optB88-vdW predicts that a neutral Y vacancy in Y3Rh3In2 in P63/mcm (32-atom cell, from the pure elements) (remark: doubtful: it includes the strain energy of another functional's geometry) has an energy of formation of 3.2 eV.